Computed values

Formula; Case; Theory; Remark; Result
uncovered (0001) face of cobalt; "Cl atom (in ClSi; bonded to Si) of reacted Si2Cl6 (split into Cl3Si2 (on Co) and 3 × Cl (on Co)), adsorbed at an areal density of 1.19/nm²"; PBEsol ΔSCF on r2SCAN+rVV10 geometries; "its lab check passed, but had no case like this; other products may be lower"; Cl 2p3/2 core-level binding energy relative to EF (calibrated against one experimental peak) 199.17 eV
Cu(111) with adsorbed WO2Cl2 and no other surface species or termination layer; not dissociated, surface concentration 1.14E14 cm-2; vdW-DF2; at best metastable, as a reacted form is lower in r2SCAN+rVV10; min. d(O–Cu), adsorbate O to surface Cu 2.24 Å
wurtzite polymorph of Al0.67Sc0.33N with As substituting for 4.17 of every 100 anions; fully relaxed, single Al32Sc16N46As2 SQS, single domain; HSE06 hybrid DFT; not checked against measurements; "piezoelectric tensor component e33 2.01 C/m²; piezoelectric tensor component e31 -0.59 C/m²; piezoelectric tensor component e15 -0.25 C/m²; piezoelectric modulus e31,f of a laterally clamped film -1.58 C/m²"
amorphous In-Zn oxide (In:Zn = 1:5); "O atom (neighbours Zn at 1.93 Å (which has 4 O), Zn at 1.96 Å (4 O), Zn at 1.98 Å (4 O), Zn at 2.07 Å (4 O); 2.62 Å from the defect) at interstitial H (charge 0; as H on metal; nearest metals Zn at 1.7 Å, Zn at 1.8 Å, Zn at 2.1 Å, Zn at 3.0 Å and Zn at 3.1 Å)"; HSE06 on r2SCAN geometries; "a learned potential made the glass; the structure isn't a minimum in HSE06; this form is never the stable one in HSE06"; "site-projected s spin magnetisation (PAW sphere) 0.003 electrons; p contribution to the atom's net spin in its projector augmented-wave (PAW) sphere 0.090 electrons"
an isolated pair of neutral Sr and Tc atoms; lowest electronic state found, relative to the separate atoms; scalar-relativistic CCSD(T); not checked against measurements; "energy relative to the separated atoms at R = 1.6 Å 12.05 eV; energy relative to the separated atoms at R = 1.8 Å 4.533 eV"
SiH3(NMe2) adsorbed on hydroxylated wurtzite ZnO(0001), with 5.6 bridging OH per nm²; not dissociated, surface concentration 0.92E14 cm-2; r2SCAN+rVV10; "the slab has an unscreened polarization field; a bond of the surface opens"; "min. d(N–Zn), adsorbate N to surface Zn 2.10 Å; min. d(H–Zn), adsorbate H to surface Zn 1.73 Å; min. d(Si–O), adsorbate Si to surface O 1.72 Å; largest Si-H bond length change, adsorbed minus free molecule 0.193 Å; largest Si-N bond length change, adsorbed minus free molecule 0.150 Å; largest C-N bond length change, adsorbed minus free molecule 0.021 Å"
Si0.5Ge0.5(100)-(2×1):H with one H per dimer atom; "O atom (in CH3O2; bonded to C, and to Si of the surface) of reacted HCOOH (turned into CH3O2 (with H from the slab, on Si)), adsorbed at an areal density of 0.82/nm²"; PBEsol ΔSCF on r2SCAN+rVV10 geometries; "one random arrangement of the alloy; other products may be lower"; O 1s binding energy (referenced to the vacuum level of the adsorbate-free surface, calibrated to one measured line) 536.37 eV
an isolated pair of neutral Ga and W atoms; lowest electronic state found, relative to the separate atoms; scalar-relativistic MP2; "not checked against measurements; lacks spin-orbit coupling, which matters here"; "energy relative to the separated atoms at R = 1.8 Å 3.958 eV; energy relative to the separated atoms at R = 2 Å 0.478 eV; energy relative to the separated atoms at R = 2.2 Å -1.420 eV; energy relative to the separated atoms at R = 2.4 Å -2.072 eV"
Zr in place of Hf at the 180° domain wall on (100) in polar orthorhombic (Pca21) Hf0.5Zr0.5O2; with the tetragonal pattern kept and the polar layers in register, cations ordered in planes that alternate along c, charge 0, defect at (0, 0, 0) of the non-polar parent's cell, one defect per 51 Å² of wall, wall moving with oxygen staying in its cation tetrahedron; LDA on r2SCAN+rVV10 geometries; "not checked against measurements; the fixed cell favours places midway through a step; depends on the cell's width"; "barrier to the wall stepping through the defect in the more favourable direction 0.240 eV; domain-wall step barrier through the defect, harder direction 0.240 eV; maximum cumulative energy rise as the domain wall passes the defect, easier direction 0.300 eV; overall migration barrier of the domain wall past the defect in the harder direction 0.302 eV"
wurtzite-type AlN with indium substituted on 33.3% of the cation sites; (0001) film, εxx = εyy = 0%, single SQS cell (Al32In16N48), lowest unconstrained switching pathway found, 48 f.u. switched; DFT (PBEsol); not checked against measurements; barrier height for polarization switching 93.7 meV per formula unit
Si-I; substitutional platinum, atoms exchanged with reservoirs of the pure elements; HSE06 hybrid DFT; "not converged with the cell's size; a hybrid suits this metal reservoir poorly; not checked against measurements"; "defect formation energy at mid-gap 0.47 eV; lowest-formation-energy charge state at midgap 0.00 e; E_form at the VBM (q = 0) 0.47 eV"
H/In2O3(111) (bixbyite, 13.5 atoms nm⁻² adsorbed on the clean surface); removal of one surface atom as H2O(g), cell area 1.78 nm²; HSE06//r2SCAN+rVV10; "not checked against measurements; a rebuilt layer, which a real surface needn't reach; an upper bound; electrons probably enter the slab's conduction band, so it's sensitive to the cell and method; its electronic state is in doubt"; energy of removal at the most favourable site found, using surface ligands where any are needed 1.09 eV
electron-impact dissociative attachment of CoHCl2 gas forming CoHCl and Cl⁻; -; PBE0-D3(BJ)//ωB97X-D3(BJ); not checked against measurements; reaction threshold energy from thermochemistry at 0 K -0.78 eV
melt-quenched amorphous InGaZnO4 (quench rate 3 K/ps); "Ga atom (bonded to 4 O; 2.32 Å from the defect) at interstitial H (charge +1; as a hydroxyl; nearest metals Ga at 2.3 Å, Zn at 2.4 Å, Zn at 2.5 Å, Ga at 2.6 Å and Zn at 3.2 Å)"; LAK on r2SCAN geometries; "such values missed their lab check; a learned potential made the glass"; ⁷¹Ga quadrupolar coupling constant C_Q 11.1 MHz
amorphous HfO2 with 6.7 OH/nm²; "(cyclopentadienyl)tris(dimethylamido)hafnium adsorbed on a full inhibitor layer of butyltrihydroxysilane (bound by Si(nBu)(OH)3 + OH* → SiC4H11O3* + H2O; 4.2 per nm²), supercell area of 1.19 nm²"; r2SCAN+rVV10; "one patch of a glass that a learned potential made; the reference layer relaxed to a lower form"; "smallest adsorbate–inhibitor H–H separation 2.08 Å; z(Hf, precursor) − z(top heavy atom, undisturbed layer) 0.9 Å; net Bader charge of the adsorbed molecule 0.02 e"
unsupported (101) slab of rutile TiO2 (space group P42/mnm) containing 6 cation layers; 3 adsorbed H2O per face in a 2×1 cell (50 Å²); LDA on r2SCAN+rVV10 geometries; "not checked against measurements; these methods wrongly put other TiO2 phases below rutile"; excess energy over bulk rutile (space group P42/mnm) and isolated H2O at 0 K -76.6 meV per cation
overlayer of NO on Si-terminated TiSi(210) (b < c < a setting); A = 0.97 nm²; r2SCAN+rVV10//rev-vdW-DF2; "not checked against measurements; the surface itself rearranges; a forced packing, past saturation"; integral adsorption energy per adsorbate at 13.3 nm⁻² (negative if bound) -1.76 eV
AlCl3/α-cristobalite SiO2(101) with 4.9 F nm⁻²; not dissociated, surface concentration 0.61E14 cm-2; ωB97M-V//r2SCAN+rVV10; not checked against measurements; adsorption energy referenced to half a gas-phase Al2Cl6 molecule -0.04 eV
gas-phase reaction WCl5 → WCl4 + Cl; -; a collision-limit estimate on CCSD(T)//PBE0-D3(BJ); "not checked against measurements; spin-orbit coupling is treated only roughly"; "common logarithm of an upper bound on the high-pressure-limit rate constant in s⁻¹ at 200 °C -11.7; common logarithm of an upper bound on the high-pressure-limit rate constant in s⁻¹ at 300 °C -6.8; common logarithm of an upper bound on the high-pressure-limit rate constant in s⁻¹ at 400 °C -3.3"
reaction Ir(C2H4)(Cp)* → Ir(Cp)* + C2H4* on Ir(211); -; harmonic transition-state theory on RPBE//rev-vdW-DF2; -; "log10 of the forward rate constant in s⁻¹ at 200 °C 11.0; log10 of the forward rate constant in s⁻¹ at 300 °C 11.5; log10 of the forward rate constant in s⁻¹ at 400 °C 11.8; log10(k_rev/s⁻¹) at 300 °C, per site at unit coverages 0.4"
amorphous mixed oxide of indium, gallium and zinc in the atomic proportions 1:3:6; "O atom (neighbours Ga at 1.86 Å (which has 3 O), Zn at 1.95 Å (4 O), Zn at 1.99 Å (4 O), Zn at 2.20 Å (5 O); 2.77 Å from the defect) at an O vacancy (charge +1; the missing O was bonded to 1 Ga and 2 Zn; nearest metals Ga at 1.6 Å, Zn at 1.7 Å, Zn at 2.6 Å, Ga at 3.0 Å and Zn at 3.7 Å)"; HSE06 on r2SCAN geometries; "not checked against measurements; a learned potential made the glass; this form is never the stable one in HSE06"; "Fermi contact coupling A_iso of ¹⁷O -33.4 MHz; ¹⁷O HFC tensor principal value of least magnitude -20.1 MHz; ¹⁷O HFC tensor principal value of intermediate magnitude -20.4 MHz; largest-magnitude ¹⁷O A-tensor principal component -59.8 MHz"
amorphous In-Ga-O with In:Ga = 2:1; "In atom (neighbours O at 2.07, 2.10 and 2.14 Å; nearest metal Ga at 2.98 Å; 2.22 Å from the defect) with the most spin in its sphere at an O vacancy holding one H (charge 0; as H on metal; the missing O was bonded to 2 In and 2 Ga; nearest metals Ga at 1.9 Å, Ga at 2.1 Å, In at 2.2 Å, In at 2.6 Å and Ga at 3.4 Å)"; LAK on r2SCAN geometries; "not checked against measurements; a learned potential made the glass; it may ionize in a larger cell; the isotropic part lacks core polarization; this form is never the stable one in HSE06"; "isotropic ¹¹⁵In HFCC 4727 MHz; principal value of A(¹¹⁵In) with the smallest magnitude 4633 MHz; ¹¹⁵In A-tensor principal value (middle by absolute value) 4637 MHz; principal ¹¹⁵In hyperfine coupling constant of greatest magnitude 4912 MHz"
aqueous complexation reaction [Fe(H2O)6]³⁺ + C2H4NO2⁻ = [Fe(C2H4NO2)(H2O)4]²⁺ + 2 H2O; ligand, in any protonation state: acetohydroxamate; LC-ωPBE-D3(BJ)/SMD//B3LYP-D4 with no outer waters; "the same calculation in ωB97M-V/SMD missed its lab check; the method's mean absolute error on like measurements is 8.8 log units"; base-10 logarithm of the binding constant K at 25 °C 31.7
reaction MoO2F2(g) + 1/2 chd(g) → Mo(s) + 1/3 C6H6(g) + CO2(g) + 2 HF(g); chd: 1,3-cyclohexadiene; CCSD(T) with measured sublimation enthalpies; -; ΔH(298 K) of reaction -0.15 eV
amorphous Ga-Zn-O with Ga:Zn = 2:1; "Zn atom (bonded to 4 O; 3.98 Å from the defect) at an O vacancy holding one H (charge -1; as H on metal; the missing O was bonded to 2 Ga and 1 Zn; nearest metals Ga at 1.4 Å, Zn at 1.5 Å, Ga at 2.1 Å, Zn at 3.1 Å and Ga at 3.3 Å)"; r2SCAN meta-GGA; "not checked against measurements; a learned potential made the glass; metals trap two of the electrons, and in HSE06 such forms are almost never as stable as charge +1; without the cell's charged background, about 0.2 eV higher per unit of positive charge; with the core hole its sign may differ"; "Zn 1s BE shift (initial state only) vs. mean Zn BE of the defect-free film -0.23 eV; Zn 1s binding energy shift without final-state effects, relative to the same atom in the absence of the defect 0.06 eV"
Si_Ta substitutional defect in amorphous Ta4N; avg. over sites; PBEsol on r2SCAN geometries; "not checked against measurements; a learned potential made the glass"; E_sub with μ_Si and μ_Ta set to the bulk elements -0.01 eV
alpha-ThSi2-type LaSi2; (101) surface orientation, in-plane transport direction orthogonal to [010], no grain boundaries, purely diffuse surface scattering; r2SCAN + a Boltzmann size-effect model; "not checked against measurements; its bulk resistivity comes from a calculation that missed its lab check"; "resistivity at 295 K for a film thickness of 5 nm 39.1 micro-ohm cm; resistivity at 295 K for a film thickness of 10 nm 31.5 micro-ohm cm; resistivity at 295 K for a film thickness of 20 nm 27.6 micro-ohm cm"
amorphous mixed oxide of indium, gallium and zinc in the atomic proportions 2:2:1; In atom (bonded to 5 O at 2.05 to 2.15 Å), quenched sample no. 8, free of defects; r2SCAN with semicore states; "such values missed their lab check, which had only other elements; a learned potential made the glass; the sign means little, as η is near 1"; ¹¹⁵In C_Q 243 MHz
the second transition state in the aqueous cleavage of the Si-O bond of Si(OSiH3)(OH)2-OSiH3 (a cluster model of SiO2) by H3PO4 with H3O⁺; "3 further explicit waters, etchant at 1 mol/L, its parts already together, associative path; at this point: H transfer"; ωB97M-V/SMD//B3LYP-D4; -; "Si-O Wiberg bond order (bond to the leaving group) 0.46; central Si atomic charge (IAO) 1.88 e; net atomic charge of the leaving O from IAO population analysis -0.91 e"
S-loss channel forming WF4⁻ in DEA to gaseous WSF4; -; B2GP-PLYP-D3(BJ)//ωB97X-D3(BJ); not checked against measurements; reaction threshold energy from thermochemistry at 0 K 3.14 eV
the reaction Ru(cyclo[CCHCHCHCH])(Cp)* → Ru(Cp)* + cyclo[CCHCHCHCH]* on Ru(10-15); -; RPBE//rev-vdW-DF2; this method puts whole depositions too far uphill; ΔE of reaction with adsorbates at infinite separation -0.79 eV
decomposition of surface-bound SiHCl2 to surface-bound SiCl2 and hydrogen adatom on Rh(111); -; r2SCAN+rVV10//rev-vdW-DF2; "the same calculation in rev-vdW-DF2 missed its lab check; the saddle is mainly another motion than the bond's breaking; the slab's lower magnetic state isn't used"; reaction barrier measured from the adsorbed reactant 0.18 eV